Task: estimate the r2SCAN+rVV10 result for Sr6Sb3P in P21/c.
Answer: average net Bader charge per Sr atom 1.40 e, average net Bader charge per Sb atom -2.08 e and average net Bader charge per P atom -2.13 e

Task: estimate the r2SCAN+rVV10 result for AlPSe4 in P-42c.
Answer: average net Bader charge per Al atom 2.23 e, average net Bader charge per P atom 0.48 e and average net Bader charge per Se atom -0.68 e

Q: What does r2SCAN+U give for FeNiCuF6 in P42nm?
A: The average net Bader charge per Cu atom is 1.36 e, the average net Bader charge per Ni atom is 1.51 e, the average net Bader charge per Fe atom is 1.70 e and the average net Bader charge per F atom is -0.76 e.

Task: estimate the r2SCAN+rVV10 result for MgCdZn2Se4 in I-42m.
Answer: average net Bader charge per Mg atom 1.64 e, average net Bader charge per Cd atom 0.80 e, average net Bader charge per Zn atom 0.84 e and average net Bader charge per Se atom -1.03 e

Q: What does r2SCAN give for ZrGaTe in P4/nmm?
A: The average net Bader charge per Ga atom is -0.53 e, the average net Bader charge per Zr atom is 1.48 e and the average net Bader charge per Te atom is -0.95 e.

Q: What does r2SCAN give for RbHS2O7 in P21/c?
A: The average net Bader charge per Rb atom is 0.93 e, the average net Bader charge per H atom is 0.68 e, the average net Bader charge per S atom is 3.96 e and the average net Bader charge per O atom is -1.36 e.

Task: estimate the r2SCAN result for Ti2PaScO8 in I-4.
Answer: average net Bader charge per Sc atom 2.17 e, average net Bader charge per Pa atom 3.06 e, average net Bader charge per Ti atom 2.30 e and average net Bader charge per O atom -1.23 e

Task: estimate the r2SCAN+rVV10 result for MgLa3N in Pmmm.
Answer: average net Bader charge per La atom 0.88 e, average net Bader charge per Mg atom -0.83 e and average net Bader charge per N atom -1.82 e

Task: estimate the r2SCAN+rVV10 result for ordered VTe0.5Se1.5 in P-6m2.
Answer: average net Bader charge per V atom 1.30 e, average net Bader charge per Te atom -0.50 e and average net Bader charge per Se atom -0.70 e

Q: What does r2SCAN+rVV10 give for Sb17S27 in P1?
A: The average net Bader charge per Sb atom is 1.28 e and the average net Bader charge per S atom is -0.81 e.

Q: What does r2SCAN give for Cu3IrSr2Ge4 in P-4m2?
A: The average net Bader charge per Sr atom is 1.38 e, the average net Bader charge per Ir atom is -1.02 e, the average net Bader charge per Cu atom is -0.21 e and the average net Bader charge per Ge atom is -0.28 e.

Task: estimate the r2SCAN result for Pd3Zr3Mg2 in P63/mcm.
Answer: average net Bader charge per Mg atom 1.53 e, average net Bader charge per Zr atom 1.32 e and average net Bader charge per Pd atom -2.34 e

Task: estimate the r2SCAN result for GeP4 in P21/c.
Answer: average net Bader charge per Ge atom 0.63 e and average net Bader charge per P atom -0.16 e

Q: What does r2SCAN+rVV10 give for Ag3CsSe2 in C2/m?
A: The average net Bader charge per Cs atom is 0.78 e, the average net Bader charge per Ag atom is 0.24 e and the average net Bader charge per Se atom is -0.74 e.

Task: estimate the r2SCAN result for BiIn8Mg2 in P4/mmm.
Answer: average net Bader charge per Mg atom 1.43 e, average net Bader charge per In atom -0.33 e and average net Bader charge per Bi atom -0.20 e

Task: estimate the r2SCAN+rVV10 result for C20H16N6O8S2 in P-1.
Answer: average net Bader charge per C atom 0.33 e, average net Bader charge per H atom 0.28 e, average net Bader charge per O atom -0.89 e, average net Bader charge per N atom -0.78 e and average net Bader charge per S atom 0.36 e